## La2FeAlO6 (space group R-3)
hybrid DFT (HSE06) results
remark: not the ground state
computed largest gap near EF: 3.621 eV
computed energy gap between occupied and unoccupied states: 3.621 eV
largest local spin magnetic moment μ_spin: 4.197 Bohr magnetons

## CdAl2S3Se (space group P1), neutral Cd vacancy, 35-atom cell
DD-RSH-CAM results
computed largest gap near EF: 3.215 eV
computed energy gap between occupied and unoccupied states: 3.215 eV

## SrPS3 (space group P2_1/c, no. 14), Se dopant on a S site (Se_S) (site 1 of 3), substituted fraction x = 1/24
B3LYP results
computed largest gap near EF: 4.589 eV
computed energy gap between occupied and unoccupied states: 4.589 eV

## ScGaAlN3 (space group Cmc2_1, no. 36), Y dopant on a Sc site (Y_Sc), substituted fraction x = 1/4
r²SCANh results
computed largest gap near EF: 3.853 eV
computed energy gap between occupied and unoccupied states: 3.853 eV

## ordered Sn0.8Ge0.2Se2 (space group P-3m1, no. 164)
HISS results
computed largest gap near EF: 0.935 eV
computed energy gap between occupied and unoccupied states: 0.935 eV

## Ta2VO6 (space group C2/m, no. 12), neutral Ta vacancy (Vac_Ta), 36-atom supercell
GW (G₀W₀@r²SCAN) results
computed largest gap near EF: 1.995 eV
computed energy gap between occupied and unoccupied states: 1.995 eV

## Ga4VO8 (space group C2/m, no. 12), Sn dopant on a Ga site (Sn_Ga) (4-fold site), substituted fraction x = 1/8
hybrid DFT (HSE06) results
remark: doubtful
computed largest gap near EF: 1.324 eV

## NbSeI3 (space group C2/c, no. 15), Cl dopant on a Se site (Cl_Se), substituted fraction x = 1/8
DD-r²SCANH results
remark: doubtful: a hybrid seldom loses a moment, so this one has probably kept a false state from its start
computed largest gap near EF: 0.938 eV
computed energy gap between occupied and unoccupied states: 0.000 eV
total spin moment per cell: 0.002 Bohr magnetons
largest local spin magnetic moment μ_spin: 0.015 Bohr magnetons

## Ti2TeSe6, sheet
hybrid DFT (HSE06) results
computed largest gap near EF: 0.915 eV
computed energy gap between occupied and unoccupied states: 0.915 eV

## Rb2PdH4 (rubidium palladium hydride) (space group I4/mmm, no. 139), potassium substituting for rubidium, 1 out of 8
HISS results
computed largest gap near EF: 4.333 eV
computed energy gap between occupied and unoccupied states: 4.333 eV

## AgNCO (space group P2_1/m, no. 11)
DSH results
computed largest gap near EF: 4.659 eV
computed energy gap between occupied and unoccupied states: 4.659 eV

## NaSr2TlCl6 (space group R3, no. 146)
hybrid DFT (HSE06) results
computed largest gap near EF: 5.438 eV
computed energy gap between occupied and unoccupied states: 5.438 eV